At the PET-OMAD-S (machine-learned potential) level, a neutral Al-on-Ag antisite in La3Ag2Al7 (R-3m) (48-atom cell, from the pure elements) shows a formation energy of 0.46 eV.
According to HSE06, neutral V_P (next to 4 Ga) in In2Ga3P5 (I-4m2) (30-atom supercell, elemental reference states) (remark: doubtful: it includes the strain energy of another functional's geometry) has a formation energy of 4.11 eV.
According to r²SCAN, neutral F_i in Cs2BiF6 (P-3m1) (27-atom supercell, elemental reference states) (remark: doubtful: the cells may differ in a second way, such as a distortion that only some of them made, so their differences needn't come from the stated change) has a formation energy of -1.74 eV.
According to PBEsol, neutral V_W in TaW2Mo (Fm-3m) (32-atom supercell, elemental reference states) has a formation energy of 3.66 eV.
At the PBEsol level, neutral V_In (site 2 of 2) in Au12CuIn3 (P4/mmm) (32-atom supercell, elemental reference states) shows a formation energy of 0.89 eV.
According to SevenNet-l3i5 (machine-learned potential), neutral C_i in PtPd3 (I4/mmm) (32-atom supercell, Pd-rich conditions) has a formation energy of 1.24 eV.
At the r²SCAN level, a neutral Ti vacancy (next to 6 Al, 2 Cu and 4 Ti) in Ti6CuAl5 (Cmmm) (36-atom cell, from the pure elements) shows a formation energy of 2.14 eV.
At the PET-MAD-S 1.6 (machine-learned potential) level, neutral V_Te in a sheet of TeSe2 (36-atom supercell, Se-rich conditions) shows a formation energy of 2.84 eV.
At the r²SCAN level, a neutral Pt-on-Ru antisite in TaRuPt2 (P4/mmm) (32-atom cell, from the pure elements) shows a formation energy of -0.28 eV.
At the r²SCAN level, neutral Te_Se (site 3 of 6) in NbW3Se6Te2 (Pm) (24-atom supercell, elemental reference states) (remark: doubtful: it includes the strain energy of another functional's geometry) shows a formation energy of 0.78 eV.
At the PET-OMat-S (machine-learned potential) level, a neutral Ag interstitial in MgY2Ag (Fm-3m) (32-atom cell, from the pure elements) (remark: doubtful) shows a formation energy of 0.92 eV.
According to r²SCAN, neutral Hg_i in MgCd6HgTe8 (P1) (32-atom supercell, elemental reference states) has a formation energy of 1.32 eV.
According to PET-OMat-S (machine-learned potential), a neutral Rh vacancy in LaMnRhGe2 (I-4m2) (30-atom cell, from the pure elements) has a formation energy of 2.01 eV.
At the PBEsol level, a neutral Ti vacancy (site 3 of 3) in Zr2Ti3CrN6 (Amm2) (24-atom cell, from the pure elements) shows a formation energy of 3.61 eV.
At the r²SCAN level, neutral P_Hf in HfZr3P4 (Pm-3m) (32-atom supercell, elemental reference states) (remark: doubtful) shows a formation energy of 4.46 eV.
According to r²SCAN, neutral O_i in KIBr6 (P-1) (24-atom supercell, elemental reference states) has a formation energy of 0.51 eV.
According to r²SCAN, neutral V_Nb in HfNb2TiO8 (C2) (36-atom supercell, elemental reference states) has a formation energy of 1.32 eV.
At the r²SCAN level, neutral Ru_Na in NaSr2RuO6 (P2_1/c) (40-atom supercell, elemental reference states) shows a formation energy of -1.94 eV.
At the LDA level, neutral Sc_i in Y2Sc3InN6 (Pmm2) (24-atom supercell, elemental reference states) (remark: doubtful: it includes the strain energy of another functional's geometry) shows a formation energy of 2.95 eV.
At the HSE06 level, neutral V_Sn in Pd5CuSn2 (Pbam) (32-atom supercell, elemental reference states) (remark: doubtful: it includes the strain energy of another functional's geometry) shows a formation energy of 2.44 eV.
According to AM05, neutral Y_i in Y3Pd12Bi (P4/mmm) (32-atom supercell, elemental reference states) (remark: doubtful: it includes the strain energy of another functional's geometry) has a formation energy of 4.04 eV.
At the PET-OMat-S (machine-learned potential) level, neutral V_As (site 2 of 5) in InGaAl3As5 (Cm) (30-atom supercell, elemental reference states) shows a formation energy of 3.52 eV.
According to PBEsol, neutral V_Cu (next to 2 Cu and 6 Sn) in AuCu6Sn5 (Pm) (24-atom supercell, elemental reference states) has a formation energy of 0.51 eV.
According to HSE06, neutral V_Zr (site 3 of 3) in Zr3TiAs4 (P3m1) (32-atom supercell, elemental reference states) (remark: doubtful: it includes the strain energy of another functional's geometry) has a formation energy of 3.22 eV.